Calculated properties

With r²SCAN on HSE06 geometries, we obtain for a pair made of Mg substituting for Zr and C substituting for O (Mg_Zr–C_O) in monoclinic zirconium(IV) oxide (charge 0, spin 1, on the O site with 3 Zr at a mean 2.09 Å, about C1 symmetry, nucleus: Zr with 6 O at 2.04 to 2.32 Å and 1 C at 2.52 Å, 2.52 Å from the atom with the most spin) (remark: the sign means little, as η is near 1) a ⁹¹Zr quadrupole coupling constant CQ of -45.3 MHz.